DFT results

harmonic transition-state theory on rev-vdW-DF2 run on SiI3-elimination step cyclo[CH(SiI3)CHCHCHCH]* → (Cp)* + SiI3* on a Si/Ti-terminated C54-TiSi2(131) slab (cell axes ordered a < b < c) (remark: this method missed its lab check on barriers; it probably has a faster way to split) finished: log10 of the forward rate constant in s⁻¹ at 200 °C = 11.8, log10 of the forward rate constant in s⁻¹ at 300 °C = 12.0, log10 of the forward rate constant in s⁻¹ at 400 °C = 12.2, log10 kb (s⁻¹ per site, unit coverages) at 300 °C = -10.3, log10 of the probability of reaction per surface impingement from the gas at 300 °C = 0.0
harmonic transition-state theory on RPBE//rev-vdW-DF2 run on the reaction AlH(CH2CHCH2)* → AlH* + CH2CHCH2* on Al-terminated Ni2Al3(10-11) (remark: the saddle has no imaginary mode on a rigid slab; the barrier may be too low, as DFT didn't follow the whole path; the barrier may be far too high, as the path may not begin at the reactant's lowest pose) finished: log10 of the forward rate constant in s⁻¹ at 200 °C = 7.1, log10 of the forward rate constant in s⁻¹ at 300 °C = 8.4, log10 of the forward rate constant in s⁻¹ at 400 °C = 9.2, log10 kb (s⁻¹ per site, unit coverages) at 300 °C = 5.0
harmonic transition-state theory on r2SCAN+rVV10//rev-vdW-DF2 run on Ru(acac)2(CO)2* → Ru(acac)(CO)2* + acac* on Ru(0001)/Si (12.6 Si per nm²), 1.59 nm² cell, acac: acetylacetonate (remark: the same calculation in rev-vdW-DF2 missed its lab check on clean surfaces' barriers; the surface itself rearranges; an adsorbed state may be short-lived; the layer has a lower arrangement that the search missed; the search may have missed a lower arrangement of the layer; the path may rise further; only an estimate, as no saddle converged; may be too fast, as any rise to the separated fragments isn't counted) finished: log10 of the forward rate constant in s⁻¹ at 200 °C = 4.0, log10 of the forward rate constant in s⁻¹ at 300 °C = 5.4, log10 of the forward rate constant in s⁻¹ at 400 °C = 6.5
harmonic transition-state theory on RPBE//rev-vdW-DF2 run on reaction Rh(EtCp)* + O* → Rh(cyclo[C(CHCH3)CHCHCHCH])* + OH* on Rh(100) (remark: the barrier may be too low, as DFT didn't follow the whole path) finished: 200 °C forward rate constant per site at unit coverages, log10(k/s⁻¹) = 3.7, 300 °C forward rate constant per site at unit coverages, log10(k/s⁻¹) = 5.3, 400 °C forward rate constant per site at unit coverages, log10(k/s⁻¹) = 6.4